DFT results

## BaIn2Te4 (#97)
HISS results
computed energy band gap: 1.82 eV

## V2WSi2 (#127)
r2SCAN meta-GGA results
DOS within ~0.2 eV of EF: 0.699 states/eV per atom

## Ru2PdNiGe4 (#6)
r2SCAN meta-GGA results
a: 5.669 Å
b lattice parameter: 3.207 Å
lattice parameter c: 6.508 Å
mass per unit volume: 9.232 g/cm^3
average nearest-neighbor distance ⟨dNN⟩: 2.443 Å
average distance from Ge to its 6 nearest neighbors: 2.510 Å

## (0001) Pd3In surface (#194), film thickness 9.1 Å
HSE12 results
computed energy band gap: 0.00 eV

## PtTe (#166), aluminum atom occupying a platinum lattice site (AlPt), site fraction 1/14
HSE06+D3(BJ) results
DOS within ~0.4 eV of EF: 0.377 states/eV per atom

## Cu3AgZn2Si2S8 (#5)
r2SCAN meta-GGA results
cell volume per atom: 18.6 Å³/atom

## high tridymite (SiO2)
HSE06 hybrid DFT results
electron band mass: 0.60 m_0
measured: SiO2 (amorphous): electron mass = 0.5 m_e (film, tunnelling effective mass, thermally grown thin oxide, Fowler-Nordheim tunnelling)

## Nb5MoC6 (P-62m)
DFT-LDA results
computed energy band gap: 0.00 eV